Formula; Symmetry; Case; Method; Result
KNbWO6; F-43m, no. 216; temperature: 600; self-consistent phonons (a learned potential corrected by r2SCAN+U, on DFT's structure as the potential relaxed it when warm); "SCPH static frequency of the lowest-lying superlattice phonon at 600 K (ML potential corrected to the r2SCAN+U level) 31 cm-1; lowest cell-doubling phonon frequency in the static limit (SCPH, 600 K, r2SCAN+U-corrected MLIP) 35 cm-1; static SCPH frequency of the lowest zone-centre optic mode at 600 K using an r2SCAN+U-corrected machine-learned potential 51 cm-1; static phonon frequency ω of the lowest-lying q = 0 optical mode, if polar, calculated by SCPH at 600 K with a potential corrected to the r2SCAN+U level 51 cm-1; σ (anharmonicity, 600 K, SCPH, r²SCAN+U-corrected potential) 0.58; volume per atom at 600 K from SCPH with an r2SCAN+U-corrected potential 13.41 Å3/atom"
Ca6Sn2NH; Fm-3m, no. 225; temperature: 600, bands: hse06, carriers: holes, doping: 19; strained cells' levels (r2SCAN, without spin-orbit coupling); valence-band deformation potential 4.4 eV
La4Mg2N4S; P-3m1, no. 164; -; r2SCAN+rVV10; "optical transmission window width above the lowest-energy plasmon 0.63 eV; spectral bandwidth of optical hyperbolicity 0.51 eV; chroma C* 20; L* 38; CIE a* -8; CIE b* -18"
Mo2SiTeSe5; P2, no. 3; -; r2SCAN+rVV10; B_0 25 GPa
CuAu-I-type platinum manganese; -; -; DFT (r2SCAN); net spin moment 0.0 μB per atom
BaTeF6; Cm, no. 8; -; DFT (r2SCAN); "crystal density 5.03 g/cm³; formation energy ΔE_cp relative to the most competing phases 37 meV per atom; cohesive energy (E_coh) 4.18 eV/atom"
LiAlSi2As4; I-4, no. 82; -; DFT (r2SCAN); high-frequency dielectric constant ε_∞ (r2SCAN) 9.40
Tl2SeS; Fmmm; (100) surface; r2SCAN+rVV10; IP 4.5 eV
ordered Ge0.75Si0.25S2; P21/m, no. 11; -; r2SCAN+rVV10; "top of the phonon spectrum at Γ with the LO–TO correction applied 549 cm-1; maximum eigenvalue of the total (electronic + ionic) static dielectric tensor 7.3"
ordered Cd0.5Zn0.5Sb; P21/c, no. 14; -; perturbation theory (r2SCAN); ε_∞ (AMSET input) 21.7
Sc3O2S2; P-6m2, no. 187; -; linear response in r2SCAN; EPC constant λ 0.31
VWO5; P-1, no. 2; -; r2SCAN+U; lowest optical phonon frequency ω_opt(Γ) 107 cm-1
Fe4Ta2O9; P-3c1, no. 165; temperature: 300, grain: 50; Boltzmann equation in PET-OMat, on a structure that the potential relaxed and DFT didn't; "MLIP-BTE fraction of phonon thermal conductivity arising from intermode tunneling at 300 K 20.68 %; proportion of heat-carrying phonon scattering due to 4-phonon interactions at 300 K (Peierls-Boltzmann equation, machine-learning force field) 8.2 %; MLIP-BTE mean free path Λ_50 at 50% thermal conductivity accumulation at 300 K 17.8 nm; κ_lat (a axis, 300 K, MLIP-BTE) 3.11 W m-1 K-1; phononic thermal conductivity κ_ph parallel to the crystallographic b axis at 300 K from the BTE with a machine learning potential (MLP) 3.11 W m-1 K-1; c-axis κ_lat at 300 K from Boltzmann transport with a machine-learned force field 3.65 W m-1 K-1"
vacancy-ordered double perovskite rubidium hexachlorotitanate(IV); -; -; r2SCAN+rVV10; net spin moment 0.0 μB per atom
Fe2Ga3N5; Imm2, no. 44; -; hybrid DFT (HSE06); theoretical energy band gap 2.4 eV
Al4Si; I4/mmm, no. 139; -; vdW-DF-cx; net spin moment 0.0 μB per atom